First-principles data

When TiSiGe in F222 is calculated with GGA-PBE, the density of electronic states g(E) within roughly 0.2 eV on either side of the Fermi level is 0.374 states/eV per atom.